DFT results

crystal; symmetry; system; method; atomic volume [Å3/atom]
Sr3AlGe2; C2/m; -; DFT-r2SCAN; 31.7
La23TaAl72; P-6m2; no spin; DFT-r2SCAN; 22.1